DFT results

SnInSeS (R3m) was studied in GGA-PBEsol, where its D_calc equals 5.907 g cm⁻³, its average distance from each atom to its closest neighbor equals 2.876 Å, its cell length a equals 3.930 Å, its cell length c equals 21.72 Å and its average Sn-site bond length (6 nearest neighbors) equals 2.867 Å.
ordered Cd0.4Zn0.6O (R-3m, No. 166) was studied in r²SCAN, where its D_calc equals 7.506 g cm⁻³, its average distance from each atom to its closest neighbor equals 2.195 Å, its cell length a equals 3.138 Å, its cell length c equals 38.98 Å and its average Cd-site bond length (6 nearest neighbors) equals 2.337 Å.
TiTaCN (P31m, No. 157) was studied in r²SCAN, where its D_calc equals 9.286 g cm⁻³, its average distance from each atom to its closest neighbor equals 2.081 Å, its cell length a equals 5.191 Å, its cell length c equals 5.859 Å and its avg. 1NN shell distance (Ti site) equals 2.146 Å.
Within r²SCAN, AgLi4NBr2 (R-3m, No. 166) is found to have a D_calc of 3.943 g cm⁻³, an average distance from each atom to its closest neighbor of 2.279 Å, a cell length a of 3.789 Å, a cell length c of 31.44 Å and an average Ag-site bond length (6 nearest neighbors) of 2.879 Å.
Within HSE, K2H2S (I4/mmm) is found to have a D_calc of 1.789 g cm⁻³, an average distance from each atom to its closest neighbor of 2.162 Å, a cell length a of 5.383 Å, a cell length c of 7.193 Å and an average K-site bond length (18 nearest neighbors) of 3.410 Å.
Within HSE, CsKNaAu3Bi2 (R3m) is found to have a D_calc of 7.762 g cm⁻³, an average distance from each atom to its closest neighbor of 3.082 Å, a cell length a of 6.245 Å, a cell length c of 22.88 Å, a mean bond length at the Na site for 14-fold coordination of 3.708 Å and a mean bond length at the K site for 14-fold coordination of 3.724 Å.
Within r²SCAN, ordered TiSi0.5Ge0.5O4 (I-4m2, No. 119) is found to have a D_calc of 4.457 g cm⁻³, an average distance from each atom to its closest neighbor of 1.726 Å, a cell length a of 6.306 Å, a cell length c of 6.080 Å and an avg. 1NN shell distance (Ti site) of 2.049 Å.
Within r²SCAN, Co4AlInGaGe (Pmm2, No. 25) is found to have a D_calc of 8.618 g cm⁻³, an average distance from each atom to its closest neighbor of 2.451 Å, a cell length a of 2.943 Å, a lattice parameter b of 4.129 Å, a cell length c of 8.243 Å and a mean bond length at the In site for 14-fold coordination of 2.751 Å.
AlCu3 (Pmmm) was studied in r²SCAN, where its D_calc equals 7.439 g cm⁻³, its average distance from each atom to its closest neighbor equals 2.525 Å, its cell length a equals 2.760 Å, its lattice parameter b equals 3.310 Å, its cell length c equals 5.319 Å and its average Al-site bond length (12 nearest neighbors) equals 2.600 Å.
In3AlN2Sb2 (Pm) was studied in r²SCAN, where its D_calc equals 6.522 g cm⁻³, its average distance from each atom to its closest neighbor equals 2.259 Å, its cell length a equals 5.396 Å, its lattice parameter b equals 3.313 Å, its cell length c equals 9.163 Å and its β (conventional cell) equals 91.84 degrees.
Within r²SCAN, HfTiSn (I4mm, No. 107) is found to have a D_calc of 9.553 g cm⁻³, an average distance from each atom to its closest neighbor of 2.940 Å, a cell length a of 3.564 Å, a cell length c of 9.443 Å and an average Ti-site bond length (10 nearest neighbors) of 2.997 Å.
Within r²SCAN, ordered MgS0.5Te0.5 (R3m, No. 160) is found to have a D_calc of 3.103 g cm⁻³, an average distance from each atom to its closest neighbor of 2.562 Å, a cell length a of 4.282 Å, a cell length c of 42.11 Å and an average Mg-site bond length (4 nearest neighbors) of 2.633 Å.